Compound; Space group; Case; Functional; Plasma energy in r2SCAN, with any correction for spin-orbit coupling [eV]
rhombohedral Hf3N; R-3c; -; the bands' velocities (r2SCAN, with PBEsol's spin-orbit correction); 2.87
rhombohedral HfCu4Be; R3m; -; the bands' velocities (r2SCAN, with PBEsol's spin-orbit correction); 1.83
ScHfN2; I41/amd; spin-orbit: if heavy; the bands' velocities (r2SCAN, with PBEsol's spin-orbit correction); 6.75
Zr10NiSnSb4; I422; -; the bands' velocities (r2SCAN, with PBEsol's spin-orbit correction); 2.19